Q: What does r2SCAN give for an O atom (bonded to 1 Ga and 2 Zn; 2.67 Å from the defect) at interstitial H (charge -1; as H on metal; nearest metals Zn at 1.8 Å, In at 1.9 Å, Zn at 2.5 Å, In at 3.4 Å and Zn at 3.5 Å) in non-crystalline InGaZnO₄ formed by cooling at 3 kelvin per picosecond (remark: not checked against measurements; a learned potential made the glass; usually not the lowest form at this charge; includes a lasting rearrangement of the glass; without the cell's charged background, about 0.2 eV higher per unit of positive charge; with the core hole its sign may differ)?
A: The O 1s binding energy shift in the initial-state approximation, relative to the O mean in the pristine film is 0.14 eV and the defect-induced initial-state shift in the O 1s binding energy of the same atom is 0.01 eV.